Calculations on trigonal AgAlS₂ (space group P3m1) with DFT-r2SCAN yield a lowest optical phonon at the zone centre (negative if imaginary) of 34.42 cm⁻¹, a mean electronic relative permittivity of 6.810 and a long-wavelength refractive index (mean over directions) of 2.610. Experimentally, AgAlS2 (chalcopyrite, I-42d) has a refractive index of 2.3.